compound; symmetry; system; method; result
Al₅Co₂Ta; No. 139; -; DFT-HSE06; density of states within about 0.4 eV of the Fermi level 0.128 states/eV per atom
Ir₃Nb; No. 221; -; AM05; density of states within about 0.4 eV of the Fermi level 0.445 states/eV per atom
AuInN₂Ti₄; No. 187; Si replacing In (Si(In)), 1 in 4; DFT-PBEsol; density of states within about 0.4 eV of the Fermi level 0.511 states/eV per atom
CuSc₆Te₂; No. 189; -; DFT-HSE06; density of states within about 0.4 eV of the Fermi level 0.715 states/eV per atom
Ag₃S₈Ti₃; No. 166; -; TASK; density of states within about 0.4 eV of the Fermi level 0.284 states/eV per atom
Ca₂Ge₃MgZn₄; No. 115; neutral vacant Ca site (Va(Ca)), 30-atom cell; DFT-PBEsol; density of states within about 0.4 eV of the Fermi level 0.256 states/eV per atom
Co₃Ni₄; No. 139; Ag replacing Ni (Ag(Ni)) (site 2 of 2), 5% Ag; DFT-r2SCAN; "density of states within about 0.4 eV of the Fermi level 0.939 states/eV per atom; spin polarisation near the Fermi level -70.19 %; net spin moment of the cell 41.27 μB; largest spin moment on one atom 2.006 μB"
CoPdSi₄; No. 166; -; AM05; density of states within about 0.4 eV of the Fermi level 0.205 states/eV per atom